First-principles data

A neutral Sn interstitial in Sc3SnN2 (space group P63/mmc) (36-atom cell) was studied in r²SCAN, where its DOS within ~0.4 eV of E_F equals 0.265 states/eV per atom.
Within LDA, V(Ta) (q = 0) in orthorhombic HfTa2C2 (space group #71) (35-atom simulation cell) is found to have a DOS within ~0.4 eV of E_F of 0.356 states/eV per atom.
Rh substituting for Mo in γ-MoC (space group P-6m2) (1 in 18) was studied in PBEsol, where its DOS within ~0.4 eV of E_F equals 0.247 states/eV per atom.
Within r²SCAN, O(Se) in cubic palladium diselenide (substituted fraction x = 1/16) is found to have a DOS within ~0.4 eV of E_F of 0.551 states/eV per atom.
monoclinic Ti3RhCo5Ir3 (space group #10) was studied in PBEsol (remark: doubtful: two programs disagree under PBEsol), where its DOS within ~0.4 eV of E_F equals 1.099 states/eV per atom.
Heusler ScPd2Sn was studied in HSE06, where its DOS within ~0.4 eV of E_F equals 0.356 states/eV per atom.
Within LDA, monoclinic Co3In2O8 (space group #12) is found to have a DOS within ~0.4 eV of E_F of 0.636 states/eV per atom, a spin polarization near E_F of -28.38 % and a max. atomic spin moment m_s of 0.346 μ_B.
Zr(Ca) in orthorhombic CaIr2Sn2 (space group #67) (substituted fraction x = 1/6) was studied in r²SCAN, where its DOS within ~0.4 eV of E_F equals 0.403 states/eV per atom.
Within HSE06, V(C) (q = 0) (site 3 of 3) in orthorhombic SnSi5C3Ge3 (space group #25) (48-atom simulation cell) is found to have a DOS within ~0.4 eV of E_F of 0.112 states/eV per atom.
Within HSE06, V(La) (q = 0) in tetragonal LaRuCoB2 (space group #119) (25-atom simulation cell) is found to have a DOS within ~0.4 eV of E_F of 0.330 states/eV per atom.
Within PBEsol, v(La) (q = 0) in tetragonal LaVNiP2 (space group #119) (25-atom simulation cell) is found to have a DOS within ~0.4 eV of E_F of 0.731 states/eV per atom, a spin polarization near E_F of 9.55 %, a total spin magnetic moment of the cell of 4.548 μ_B and a max. atomic spin moment m_s of 0.719 μ_B.
Within HSE06, V(Zr) (q = 0) (site 1 of 2) in rhombohedral Zr3TaN4 (space group #166) (32-atom simulation cell) is found to have a DOS within ~0.4 eV of E_F of 0.228 states/eV per atom.